DFT results

formula & space group & case & method & remark & result \\
\hline
Ti6Ge2Pt & P-62m & - & GGA-PBEsol & without LO-TO splitting & highest zone-center phonon 304 cm-1 \\
SnHg2ZnTe4 & R3m & - & HSE06 hybrid DFT & - & theoretical smallest direct gap 1.075 eV \\
NiVO4 & P2/c & at 4.5 GPa & PET-OMat-S (machine-learned potential) & - & volume 9.9 Å³/atom \\
Ir2Cu4Al9 & P-3m1 & - & SevenNet-0 (machine-learned potential) & - & formation energy -0.46 eV/atom \\